optB88-vdW//r2SCAN+rVV10 predicts that (cyclopentadienyl)tris(dimethylamido)hafnium adsorbed on a full inhibitor layer of (dimethylamino)dimethyl(octyl)silane (bound by SiMe2(nOct)(NMe2) + H* → SiC10H23* + C2H7N; 2.8 per nm²) on a-SiO$_{2}$ with a surface OH coverage of 4.1 per nm² (cell footprint 1.45 nm²) (remark: not checked against measurements; one patch of a glass that a learned potential made; the slab has a lower form) has an adsorption energy for molecular (undissociated) adsorption, negative if favorable of -1.44 eV.
optB88-vdW//r2SCAN+rVV10 predicts that H2 adsorbed on Si(100)-(2×1), with one H on each dimer atom, carrying the product of Si-H* + Ru(EtCp)(dmpd) → Si-Ru(EtCp)* + Hdmpd (cell footprint 1.18 nm²) (remark: not checked against measurements; the reference surface relaxed to a lower form) has an adsorption energy for molecular (undissociated) adsorption, negative if favorable of -0.30 eV.
HSE06-D3(BJ)//r2SCAN+rVV10 gives tetrakis(ethylmethylamido)hafnium adsorbed on chlorinated monoclinic HfO2(-111), with 2.3 terminal Cl and 6.9 bridging Cl per nm² (1.31 nm² cell) (remark: not checked against measurements; includes the strain of a crowded layer) an adsorption energy for molecular (undissociated) adsorption, negative if favorable of -1.01 eV.
r2SCAN+rVV10 gives MoO2Cl2 adsorbed on a full inhibitor layer of acetic acid (bound by AcOH + OH* → C2H3O2* + H2O; 4.1 per nm²) on amorphous MoO3 with 4.1 OH per nm² (a model of molybdenum's native oxide) (1.46 nm² cell) (remark: not checked against measurements; a structure isn't fully relaxed; one patch of a glass that a learned potential made; the reference layer relaxed to a lower form) an adsorption energy for molecular (undissociated) adsorption, negative if favorable of -0.77 eV.